{"compound": "K₂HOBr", "space_group": "P2₁/m, No. 11", "method": "r2SCAN+D3(BJ)-ATM", "volume [Å³/atom]": 22.4}
{"compound": "MgCuP", "space_group": "P-62m", "method": "PET-OMat-S (machine-learned potential)", "remark": "without LO-TO splitting", "top optical phonon [cm-1]": 321}